WMgN₂ (P6₃/mmc, hexagonal) / r2SCAN meta-GGA / volume 10 Å³/atom
Re2AlGaSi2 (I-4m2) / r2SCAN meta-GGA / volume 14 Å³/atom